FeNaO2 (R-3m), spin-polarized, FM
functional: WC
maximum local spin moment: 0.926 μB
measured: FeNaO2 (β, Pna21): ordered moment 4.2 μB (for Fe, 290 K)

YSc3Ga3N7 (R3m)
functional: r2SCAN meta-GGA
orientationally averaged effective hole mass (harmonic average): 0.691 mₑ

ZnCl2, two-dimensional (2D) nanosheet
functional: WC
formation energy: -1.2 eV per atom

ordered HfS1.75Se0.25 (Pm)
functional: SCAN
remark: doubtful: it includes the strain energy of another functional's geometry
formation energy: -1.8 eV per atom

Ti2CN (R-3m), +1% isotropic strain within the (0001) plane
functional: DFT (PBE)
electronic DOS in a window of about ±0.2 eV centered on the Fermi energy: 0.338 states/eV per atom
Fermi-surface average of vF: 5.815 10⁵ m/s
ΔE vs. the undeformed cell: 3.183 meV atom⁻¹
average in-plane stress (tensile positive): 5.667 GPa

Ti2ZrHfS8 (Pmm2)
functional: MACE-MPA-0+D3(BJ) (machine-learned potential)
lowest q = 0 optical phonon frequency ν_opt (minus sign if imaginary): -68.90 cm^-1

KBiSn2O6 (Amm2)
functional: DFT (PBE)
remark: doubtful: it includes the strain energy of another functional's geometry
formation energy: -1.3 eV per atom

TiSrY2O6 (R32)
functional: DFT (PBEsol)
volume per atom: 15 Å^3/atom

α-MgCl2
functional: GW (G0W0 from PBE)
computed energy gap: 8.1 eV
measured: band gap 9.2 eV

NbFePb2O6 (P4/mmm), uniaxially strained by -0.8% along [001]
functional: DFT (PBEsol)
volume per atom: 12 Å^3/atom

AlTl3 (P-6m2)
functional: DFT (PBE)
Fermi-surface average of vF: 8.680 10⁵ m/s

Ni3Cu3Sn2 (Amm2)
functional: DFT (PBEsol)
volume per atom: 13 Å^3/atom